## BiLaCaSrO6 (space group P-4n2)
r²SCAN results
gap slope with pressure: 61.9 meV/GPa
computed gap slope with log volume: -7.29 eV
computed least direct gap slope with log volume: -7.37 eV
hydrostatic bulk modulus: 118 GPa

## C14H10CdO6 (space group P2/c)
r²SCAN+rVV10 results
gap slope with pressure: -254 meV/GPa
computed gap slope with log volume: 2.75 eV
computed least direct gap slope with log volume: 2.70 eV
hydrostatic bulk modulus: 10.8 GPa